Computed values

* SrCa2Ir in Cmcm: GGA-PBEsol elastic Debye temperature 194.1 K
* ordered MgZr0.5Ti0.5O3 in No. 14: MACE-MPA-0 (machine-learned potential) elastic Debye temperature 667.5 K
* Mn2Fe10CoNi in Amm2: MACE-MPA-0 (machine-learned potential) elastic Debye temperature 375.6 K
* Y5Sc3As7P in No. 160: r²SCAN elastic Debye temperature 390.1 K
* VCr3 in No. 63: GGA-PBEsol elastic Debye temperature 566.2 K
* Cd2AlIn3O8 in R-3m: r²SCAN elastic Debye temperature 407.4 K
* SnSi8C in No. 8: PET-MAD-S 1.6 (machine-learned potential) elastic Debye temperature 535.2 K
* Mo2RhCo in No. 47: r²SCAN elastic Debye temperature 486.1 K
* Li2Sn3PbCl10 in No. 1: MACE-MPA-0 (machine-learned potential) elastic Debye temperature 123.2 K
* In2SbTe in No. 123: GGA-PBEsol elastic Debye temperature 201.2 K
* RbMgBi in No. 129: GGA-PBEsol elastic Debye temperature 157.8 K
* Rb2TiBr2Cl4 in No. 139: r²SCAN elastic Debye temperature 166.0 K
* RuCo2Al in No. 225: GGA-PBEsol elastic Debye temperature 463.5 K
* In2GaSb3 in No. 12: GGA-PBEsol elastic Debye temperature 186.3 K
* Mg4Se3S in R3m: r²SCAN elastic Debye temperature 199.6 K
* AgCd2AlTe4 in No. 121: GGA-PBEsol elastic Debye temperature 175.0 K